Computed values

compound, space group, theory, result
Ga1 I6 Tl2 Y1, R3, r²SCAN+rVV10, mean Tl Bader volume 35.5 Å^3; mean Y Bader volume 16.0 Å^3; mean Ga Bader volume 23.8 Å^3; mean I Bader volume 51.4 Å^3
Ce1 N4 Np1 Sr2, P2/m, DFT-r2SCAN, mean Sr Bader volume 17.5 Å^3; mean Ce Bader volume 17.1 Å^3; mean Np Bader volume 17.7 Å^3; mean N Bader volume 16.4 Å^3